r2SCAN predicts that HfZrTi2N2 in Amm2 has a formation energy of -1.40 eV per atom.
PBEsol gives cubic Ca3PCl3 a formation energy of -2.06 eV per atom.
PBEsol gives Al2SbP in R-3m a formation energy of -0.17 eV per atom.
PBEsol predicts that YScAlN3 in P3m1 has a formation energy of -1.63 eV per atom.
r2SCAN predicts that LiMgPtSn in F-43m (remark: doubtful: it includes the strain energy of another functional's geometry) has a formation energy of -0.72 eV per atom.
MACE-MPA-0 (machine-learned potential) gives TaRhAl2 in P4/mmm a formation energy of -0.46 eV per atom.
LDA predicts that Ti2VC2N in I4mm has a formation energy of -1.21 eV per atom.
r2SCAN predicts that half-Heusler HfPtGe in F-43m has a formation energy of -1.09 eV per atom.